DFT results

1. a-SiO₂ slab with 4.1 surface OH per nm², reaction O-[C3H9Si]* + Ru(EtCp)2 → O-Ru(EtCp)* + [C3H9Si]EtCp (Ru(EtCp)2 = bis(ethylcyclopentadienyl)ruthenium) at a full inhibitor layer of (diethylamino)trimethylsilane (bound by SiMe3(NEt2) + H* → SiC3H9* + C4H11N; 2.8 per nm²), 1.45 nm² cell, gas at 10 Pa: transition-state theory on ωB97M-V//r2SCAN+rVV10 (remark: not checked against measurements; a structure isn't fully relaxed; from a constrained structure, not a true saddle; one patch of a glass that a learned potential made; the slab has a lower form; with estimated vibrations) Arrhenius activation energy of the reaction from the adsorbed state (250 °C) 2.90 eV, log10 of the rate constant of the reaction from the adsorbed state in s⁻¹ (250 °C) -16.9, log10 of the reaction probability per collision (250 °C) -29.0